| Formula | System | Method | Remark | O 1s binding energy shift without final-state effects, relative to the O average in the defect-free film [eV] | Initial-state chemical shift of the O 1s XPS binding energy from the same atom's defect-free value [eV] |
|---|---|---|---|---|---|
| amorphous InGaZnO<sub>4</sub> (a-InGaZnO<sub>4</sub>) | O atom (bonded to 3 In; 1.83 Å from the defect) at interstitial H (charge -1; as a hydroxyl; nearest metals Ga at 2.5 Å, In at 2.7 Å, In at 2.9 Å, In at 2.9 Å and Zn at 3.0 Å) | r2SCAN | not checked against measurements; a learned potential made the glass; it may ionize in a larger cell; metals trap two of the electrons, and in HSE06 such forms are almost never as stable as charge +1; includes a lasting rearrangement of the glass; without the cell's charged background, about 0.2 eV higher per unit of positive charge; with the core hole its sign may differ | -0.01 | 0.41 |